1. O vacancy plus 2 extra F atoms near the interface between (001)-oriented bixbyite In2O3 and an amorphous Al2O3 overlayer, 5.2 Å into the a-Al2O3 from interface 1: HISS (remark: one site in one model; a nearby site is lower; a lower state of another sort isn't counted; a lower structure may be missing; not checked against measurements) binding energy (positive if bound) relative to 2 free F atoms (Fermi level at the VBM of bixbyite In2O3) 4.52 eV, binding energy (positive if bound) relative to 2 free F atoms (Fermi level at mid-gap of bixbyite In2O3) 8.07 eV
2. aqueous oxidation of the Si-B bond of SiH2(OH)-BH3⁻ (a cluster model of boron-doped silicon) by H2O2, 3 extra explicit waters, c(etchant) = 1 mol/L, oxidation in one step: ωB97M-V/SMD//B3LYP-D4 (remark: this method missed its lab check) E_elec(RC) rel. to isolated reactants -37.5 kJ mol⁻¹, electronic energy change from the isolated reactants to the product complex -533.7 kJ mol⁻¹
3. aqueous etch step in which F⁻ breaks the Ge-O bond of Ge(OH)3-OH, 3 added explicit waters, c(etchant) = 1 mol/L, along the associative path: LC-ωPBE-D3(BJ)/SMD//B3LYP-D4 (remark: this method missed its lab check; the change with temperature is unreliable) log10 of the per-bond transition state theory rate in s⁻¹ at 80 °C in 1 M etchant -0.4
4. CH3N(CH)CH on Mo(110): rev-vdW-DF2 (remark: this method missed its lab check) formation energy taking CH4(g), NH3(g) and H2(g) as reference states 2.27 eV
5. diamond-cubic Ge, argon interstitial defect, ground-state configuration along the migration path: hybrid DFT (HSE06) (remark: the same calculation in r2SCAN missed its lab check) principal value of the isotropic elastic dipole tensor, P, for q = 0 (positive = expansive) 13.1 eV
6. gaseous Mo(CO)4(PMe3), name: tetracarbonyl(trimethylphosphine)molybdenum: binary-encounter-Bethe (BEB) theory on Hartree-Fock orbitals with an ωB97M-V threshold (remark: not checked against measurements; Hartree-Fock's electronic state may differ from DFT's) ⟨σ_ion v⟩ for Maxwellian electrons at kT_e = 2 eV 1.6e-15 m³/s, ⟨σ_ion v⟩ for Maxwellian electrons at kT_e = 3 eV 8.4e-15 m³/s, ⟨σ_ion v⟩ for Maxwellian electrons at kT_e = 5 eV 4.1e-14 m³/s, ⟨σ_ion v⟩ for Maxwellian electrons at kT_e = 10 eV 1.9e-13 m³/s
7. Ga2O3 in the amorphous state, Ga atom (neighbours O at 1.81, 1.83, 1.86 and 1.91 Å; nearest metal Ga at 3.02 Å; 2.25 Å from the defect) at an O vacancy (charge +1; the missing O was bonded to 3 Ga; nearest metals Ga at 1.9 Å, Ga at 2.3 Å, Ga at 2.5 Å, Ga at 2.7 Å and Ga at 2.9 Å): LAK on r²SCAN geometries (remark: not checked against measurements; a learned potential made the glass; the structure isn't a minimum in HSE06; the isotropic part lacks core polarization; this form is never the stable one in HSE06) isotropic component of the ⁶⁹Ga hyperfine coupling tensor 39.9 MHz, smallest-magnitude principal value of the ⁶⁹Ga hyperfine tensor 37.7 MHz, ⁶⁹Ga hyperfine coupling Ayy (intermediate-magnitude principal value) 38.0 MHz, ⁶⁹Ga hyperfine coupling Azz (largest-magnitude principal value) 44.0 MHz
8. hydroxylated monoclinic HfO2(001) slab carrying 7.6 bridging OH groups per square nanometer, band of the antisymmetric Hf-O stretch of O bonded to three Hf (mixed with the bend of OH bonded to three Hf; skeletal bend at Hf bonded to three Cl and three O; the 2nd highest in wavenumber of 3 such; one mode per cell) at the reacting site after the step O-H* + HfCl4 → O-HfCl3* + HCl, supercell cross-section 1.1 nm²: r²SCAN+rVV10 (remark: not checked against measurements; the product may have lower forms; less sure, as it couples to atoms that were held) per-cell infrared absorption intensity for light polarized normal to the surface 3.4 km/mol
9. In-Ga-Zn oxide (amorphous, 5:1:6 metal atomic ratio), O atom (neighbours Zn at 1.89 Å (which has 4 O), Zn at 1.91 Å (4 O), Zn at 2.07 Å (3 O), In at 2.21 Å (7 O); 2.88 Å from the defect) at an O vacancy (charge 0; the missing O was bonded to 1 In and 3 Zn; nearest metals In at 1.5 Å, Zn at 1.5 Å, Zn at 2.4 Å, Zn at 2.9 Å and In at 3.5 Å): LAK with a full core hole on r²SCAN geometries (remark: such values missed their lab check; a learned potential made the glass; it may ionize in a larger cell) O K-edge XANES onset shift (same atom, with defect minus without) 0.49 eV, shift in the center of gravity of the O K-edge absorption relative to the same atom without the defect 0.24 eV
10. Al6/4H-SiC(0001):H (one H on each top-layer Si), most stable structure located, not reacted with the substrate: rev-vdW-DF2 (remark: the same calculation in r2SCAN+rVV10 missed its lab check; a larger cell may hold a lower, longer shape; rests on an intact structure that is metastable against reacting with the surface) dissociation energy for loss of one atom as an isolated adatom 2.57 eV
11. ferroelectric LiNbO3 [R3c, #161], magnesium-for-lithium substitution: hybrid DFT (HSE06) nearest-neighbour Mg–O distance, charge state +1 2.05 Å, magnitude of the Mg displacement from its lattice site for defect charge +1 0.05 Å, nearest-neighbour Mg–O distance, charge state 0 2.04 Å, magnitude of the Mg displacement from its lattice site for defect charge 0 0.07 Å
12. gas-phase ion-pair formation e⁻ + SiH2(NMe2) → SiH2⁻ + NMe2⁺ + e⁻: r²SCAN-D4//ωB97X-D3(BJ) (remark: not checked against measurements; a ground state's spin is unsure; the ion is taken intact, though it has a lower isomer) thermochemical threshold at 0 K 10.33 eV